DFT results

| Formula | Space group | Case | Theory | Remark | Result |
|---|---|---|---|---|---|
| 4H-carborundum | - | substitutional vanadium impurity at the Si site next to a substitutional Cl impurity at the C site, on the quasi-cubic site of C and the quasi-cubic site of Si, net spin 1 μB at charge +3 and 2 μB at charge +2 | HISS + one-dimensional multiphonon theory with HSE06 coupling | from an extrapolated curve; other routes probably dominate; the repulsion is overstated; such values missed their lab check badly, and real capture can be far faster | direct multiphonon capture cross-section at 300 K (hole capture at charge +2) 5.2e-22 cm² |
| rutile titanium(IV) oxide | P42/mnm, #136 | Fe(Ti), net spin 5 μB at charge -1 and 4 μB at charge -2 | r2SCAN + one-dimensional multiphonon theory with HSE06 coupling | depends on the cell's size; from an extrapolated curve; such values missed their lab check badly, and real capture can be far faster | direct multiphonon capture cross-section at 300 K (electron capture at charge -1) 6.5e-16 cm² |